First-principles data

Q: What does r2SCAN meta-GGA give for Ba2Ru3O8 in C2/m (-1.2% biaxial strain in the (001) plane)?
A: The longest distance from O to its first shell of neighbours is 2.109 Å and the strain normal to the (001) plane is 1.365 %.

Task: estimate the r2SCAN meta-GGA result for orthorhombic LaTiO3 in Pnma (-1.6% uniaxial strain along [001]).
Answer: longest distance from O to its first shell of neighbours 2.013 Å and mean transverse strain 0.593 %

Task: estimate the r2SCAN meta-GGA result for antipolar orthorhombic zirconia (biaxially strained by -0.8% in the (001) plane).
Answer: longest distance from O to its first shell of neighbours 2.227 Å and strain normal to the (001) plane 0.565 %

Q: What does HSE06 hybrid DFT give for O3ScV in Pnma?
A: The longest distance from O to its first shell of neighbours is 2.398 Å.

Q: What does r2SCAN meta-GGA give for K2CuC2O6 in Fdd2?
A: The longest distance from O to its first shell of neighbours is 1.308 Å.

Task: estimate the r2SCAN meta-GGA result for In2O3 in C2/m (at 5 GPa).
Answer: longest distance from O to its first shell of neighbours 2.368 Å and change in volume -2.640 %

Q: What does DFT (PBEsol) give for SiO2 in P212121 (+0.5% biaxial strain in the (001) plane)?
A: The longest distance from O to its first shell of neighbours is 1.620 Å and the strain normal to the (001) plane is 0.067 %.

Task: estimate the r2SCAN meta-GGA result for Hf2OZr in Cc (biaxially strained by +1% in the (001) plane).
Answer: longest distance from O to its first shell of neighbours 2.284 Å and strain normal to the (001) plane -0.691 %

Task: estimate the r2SCAN+D3(BJ) result for C4H12Br6O4Ta2 in P-1 (at a pressure of 1 GPa).
Answer: longest distance from O to its first shell of neighbours 1.449 Å and change in volume -6.657 %

Task: estimate the r2SCAN+D3(BJ) result for C24H12Cl4N4O2S8 in P-1.
Answer: longest distance from O to its first shell of neighbours 1.254 Å

Q: What does r2SCAN meta-GGA give for CaCu3O4 in Cmmm (-1% uniaxial strain along [010])?
A: The longest distance from O to its first shell of neighbours is 1.929 Å and the mean transverse strain is 0.265 %.

Task: estimate the r2SCAN+D3(BJ) result for C15H7Cl2N4O2 in P21/c (at a pressure of 1 GPa).
Answer: longest distance from O to its first shell of neighbours 1.236 Å and change in volume -5.048 %

Task: estimate the HSE06+D3 result for CHN5O3 in Cc (under uniaxial strain of -0.8% in the [001] direction).
Answer: longest distance from O to its first shell of neighbours 1.218 Å

Q: What does r2SCAN+rVV10 give for C10HgMn2O10 in P-1 (at a pressure of 4.5 GPa)?
A: The longest distance from O to its first shell of neighbours is 1.147 Å and the change in volume is -15.49 %.

Q: What does DFT (PBEsol) give for TeSe3O in P1 (at 1 GPa)?
A: The longest distance from O to its first shell of neighbours is 2.115 Å and the change in volume is -4.602 %.

Task: estimate the HSE06+D3 result for C4H5N3O5 in P-1 (biaxially strained by -1.5% in the (001) plane).
Answer: longest distance from O to its first shell of neighbours 1.228 Å